Simulation summary

## orthorhombic HfMo2N4Ti (Pmm2)
revPBE results
DOS near EF (about ±0.2 eV): 0.279 states/eV per atom

## tetragonal Cd2HgTe3 (I-4m2)
r2SCAN results
compression modulus: 40 GPa

## TiNbCN (R3m)
PBEsol results
formation energy from the elements: -1.23 eV atom⁻¹

## tetragonal As2Ga5P2Sb (I-4m2)
MACE-MPA-0 (machine-learned potential) results
remark: without LO-TO splitting
highest-frequency Γ mode without LO–TO splitting: 337 cm⁻¹

## cubic Hf3O8Sn (P-43m), at 10 GPa
SevenNet-l3i5 (machine-learned potential) results
volume: 10.8 Å³ per atom

## orthorhombic GePt2Si (Pmn21), biaxially strained by +0.5% in the (010) plane
PBE results
maximum first-shell Ge–neighbour separation r_max: 2.996 angstrom
out-of-plane strain ε⊥ for the (010) orientation: -0.576 %

## Al5P3N2 (R3m)
PET-MAD-S 1.6 (machine-learned potential) results
Hill shear modulus: 59.41 GPa
VRH Young's modulus: 150.0 GPa
elastic constant C11: 173.0 GPa
elastic constant C12: 52.70 GPa
elastic constant C13: 63.55 GPa
elastic constant C33: 259.8 GPa

## monoclinic CdO4SnZn2 (Pm)
PBEsol results
calculated minimum direct energy gap: 0.773 eV

## orthorhombic Ba2LaO6Ta (Amm2)
PBE results
crystal density: 6.228 g cm⁻³
average nearest-neighbor distance: 2.163 angstrom
unit-cell parameter a: 8.392 angstrom
lattice parameter b: 6.525 angstrom
lattice constant c: 6.724 angstrom
average distance from the La site to its 6 nearest neighbors: 2.393 angstrom

## rhombohedral I3Li2 (R-3c), at 8 GPa
CHGNet 0.3.0 (machine-learned potential) results
volume: 24.5 Å³ per atom

## rhombohedral GeSi (R3m)
PBEsol results
effective mass of electrons: 0.26 mₑ

## skutterudite As3Ni
PBE results
remark: without LO-TO splitting
highest-frequency Γ mode without LO–TO splitting: 257 cm⁻¹

## orthorhombic MoSi4Ti (Amm2)
SCAN results
DOS near EF (about ±0.2 eV): 0.537 states/eV per atom

## tetragonal O5SnW (I4mm), in the TiWO5 lattice
r2SCAN results
calculated minimum direct energy gap: 3.270 eV

## trigonal AsGa2InP2 (P3m1)
PET-OMat-S (machine-learned potential) results
compression modulus: 64 GPa

## SnSi5C6 (P3m1), -0.75% biaxial strain in the (10-10) plane
GFN1-xTB (tight binding) results
strain energy per atom: 1.793 meV per atom
average in-plane stress (tensile positive): -3.339 GPa

## trigonal GaGe2InTe5 (P3m1), at 3 GPa
r2SCAN results
density of states at the Fermi level: 0.297 states/eV per atom

## cuprite (Cu2O), biaxially strained by -1.2% in the (111) plane
HSEsol results
calculated minimum direct energy gap: 2.001 eV
experiment: unstrained Cu2O (Pn-3m): band gap 2.2 eV (direct)

## tetragonal Co2NiRuSi8 (P4/mmm)
RPBE results
DOS near EF (about ±0.4 eV): 0.358 states/eV per atom

## tetragonal AsB4N2P (P-42m)
PBE+D3(BJ) results
calculated VBM–CBM gap: 0.00 eV

## Pb2SSe (C2/m)
rSCAN results
remark: doubtful
effective mass of electrons: 0.16 mₑ

## tetragonal Si2V (I4/mmm), in the MoSi2 lattice
PBE results
DOS near EF (about ±0.2 eV): 0.431 states/eV per atom

## orthorhombic PTe4V (Cmmm), at 0.5 GPa
PBE results
net magnetic moment μ: 0.17 μ_B/atom

## Sn3Sb4 (Fd-3m), at 3 GPa
r2SCAN results
remark: doubtful: it includes the strain energy of another functional's geometry
enthalpy relative to the P63/m phase: 41.74 meV per atom

## BSb (F-43m)
r2SCAN results
crystal density: 6.062 g cm⁻³
average nearest-neighbor distance: 2.276 angstrom
unit-cell parameter a: 5.257 angstrom
average distance from the Sb site to its 4 nearest neighbors: 2.276 angstrom

## orthorhombic O8TiZr3 (Amm2), -1.5% strain along the [100] axis, no transverse cell relaxation
rigid-ion Morse (force field) results
remark: doubtful
strain energy per atom: 3.572 meV per atom
axial stress under uniaxial loading (tensile positive): -7.210 GPa

## RhPt2Ni (P3m1), on the lattice of RhCo2Ni
PBE results
ωp ∥ c: 5.708 eV
direction-averaged ρλ: 4.846 10⁻¹⁶ Ω m²
basal-plane resistivity scaling figure of merit (ρ0λ): 4.281 10⁻¹⁶ Ω m²
c-axis resistivity scaling figure of merit (ρ0λ): 6.585 10⁻¹⁶ Ω m²

## trigonal Re4S3Te5 (P3m1)
rVV10 results
remark: doubtful
lattice constant c: 27.31 angstrom

## trigonal SiSn (P3m1)
r2SCAN results
volume: 27.2 Å³ per atom

## Mg2Zn3O5 (R-3m), at 6 GPa
SevenNet-0 (machine-learned potential) results
volume: 9.6 Å³ per atom

## Au2AlSn (P-6m2), -1.5% uniaxial strain along [0001]
PET-OMat-S (machine-learned potential) results
volume: 21.3 Å³ per atom

## monoclinic La2Pd2SnZn (Pc), (100)-plane biaxial strain: +2.4%, cell clamped out of plane
PET-OMAD-S (machine-learned potential) results
strain energy per atom: 11.60 meV per atom
average in-plane stress (tensile positive): 3.171 GPa